DFT results

When the (100) facet of B7F56InSn16 [Cm, No. 8] is calculated with r2SCAN+rVV10 (remark: perhaps lowered by a distortion), the surface energy σ is 0.2 J/m^2.

We ran r²SCAN on the (111) facet of La3Sn [Pm-3m, No. 221] (remark: on (111), next to La) and found that its dissociative adsorption barrier of gas-phase NH3 (r2SCAN) is 0.20 eV, its r2SCAN activation energy for dissociation of adsorbed NH3 is 0.89 eV, its TS energy for NH3 bond scission calculated with the r2SCAN meta-GGA is 0.203 eV and its DFT-r2SCAN energy of side-by-side NH3 dissociation products is -2.22 eV.

When Heusler Co2FeGe [Fm-3m] is calculated with r²SCAN, the density ρ is 8.83 g/cm³, the energy above the convex hull of competing phases is -23 meV atom⁻¹, the cohesive energy is 4.69 eV/atom and the density of states at the Fermi level is 0.15 per eV per atom.

When FeSiB [Cmcm] is calculated with r²SCAN, the modulus of rigidity is 88 GPa and the Young's modulus E is 223 GPa.

When Ce2N3Zr [Immm, No. 71] is calculated with r²SCAN, the calculated band gap is 0.0 eV.

When C2HfNb2 [R-3m, No. 166] is calculated with r²SCAN, the E_form is -0.8 eV/atom.

We ran r2SCAN0 on Ag8Bi7F32Nb [I4/mmm, No. 139] (remark: the magnetic order is undecided) and found that its maximum atomic magnetic moment μ_max is 1.16 μ_B and its saturation magnetisation μ_0M_s is 0.03 T.

When the (015) surface of Mg4Al [Immm] is calculated with r2SCAN+rVV10, the work function Φ is 3.8 eV.